Calculated properties

r²SCAN+rVV10 run on CrHg₇Ag₈Sb₈Se₁₆ (space group P1, triclinic) (remark: the magnetic order is undecided) finished: net magnetic moment μ = 0.10 Bohr magnetons per atom
DFT (r2SCAN) run on VBi₃O₇ (space group P1̄, triclinic) finished: net magnetic moment μ = 0.00 Bohr magnetons per atom